| crystal | space group | case | theory | remark | result |
|---|---|---|---|---|---|
| tetragonal Pd2NbTi3 | #123 | - | HSE06 hybrid DFT | - | V/N 16.1 Å³ per atom |
| gamma′-Co3Ta | - | +2.4% biaxial (111) strain at constant perpendicular cell length | PET-MAD-S 1.6 (machine-learned potential) | without LO-TO splitting | highest Γ-point phonon frequency 245 1/cm |
| monoclinic Zn5Ge | #12 | at the lattice parameters of Pd5Ge | HSE06 hybrid DFT | - | density of electronic states g(E) within roughly 0.2 eV on either side of the Fermi level 0.277 states/eV per atom |
| orthorhombic ordered Hf0.5Ti0.5Ni3 | #65 | - | SOGGA | - | heat of formation -0.44 eV/atom |